DFT results

orthorhombic Ga1 Ge2 V9 (Pmmm) | DFT (PBE) | volume: 13.6 Å³ per atom
NbW2Si6 (Fmmm), -2% uniaxial strain along [001] | DFT (PBEsol) | volume: 13.5 Å³ per atom